Simulation summary

wurtzite Al0.75Sc0.25N alloyed with Si at 4.17% of the metal sites and C at 4.17% of the non-metal sites, relaxed lattice parameters and positions (zero stress), one Al34Sc12Si2C2N46 SQS, no configurational averaging by PBEsol => piezoelectrically stiffened longitudinal sound velocity along the c axis 8.99 km s⁻¹
hydroxylated monoclinic HfO2(-111), with 2.3 terminal OH and 2.3 bridging OH per nm², Si atom (in Cl5Si2; bonded to 2 Cl and Si, and to O of the surface) of reacted Si2Cl6 (split into Cl5Si2 (on Hf and O) and Cl (on Hf)), coverage 0.76 per nm² by PBEsol ΔSCF on r2SCAN+rVV10 geometries (remark: its lab check passed, but had no case like this; other products may be lower) => Si 2p3/2 XPS binding energy referred to the vacuum level of the surface before adsorption and calibrated to a single measured peak 107.01 eV
a-Si3N4 with 4.3 NH2/nm² and 4.3 NH/nm², isopropanol adsorbed, 10 Pa gas pressure, 1.16 nm² cell by transition-state theory on rev-vdW-DF2//r2SCAN+rVV10 (remark: not checked against measurements; one patch of a glass that a learned potential made; the slab has a lower form) => common logarithm of the fraction of sites occupied by the intact molecule at equilibrium at 250 °C, disregarding reactions -5.3
gaseous SnH2Me2⁺, doublet, cation of: dihydridodimethyltin by ωB97X-D3(BJ) => lowest Hirshfeld ligand spin population ρs(CH3) 0.04, maximum Hirshfeld spin on an individual methyl ligand 0.73